Computed values

Y2CuSn2 (C2/m) was studied in DFT (r2SCAN), where its net magnetization equals 0.10 Bohr magnetons per atom.
Within DFT (r2SCAN), ZrTi12Sn3 (Pmmm) is found to have a net magnetization of 0.00 Bohr magnetons per atom.
Within DFT (r2SCAN), Cu2MnInS4 (I-42m) is found to have a net magnetization of 0.50 Bohr magnetons per atom.
Sc2V4Ga3N3 (C2/c) was studied in DFT (r2SCAN), where its net magnetization equals 0.00 Bohr magnetons per atom.